First-principles data

Mg2HfGeO6 [Cm, monoclinic] / r²SCAN+rVV10 (remark: doubtful: it includes the strain energy of another functional's geometry) / ΔE_mix vs. C2/m MgGeO3 and C2/m MgHfO3 42.41 meV per atom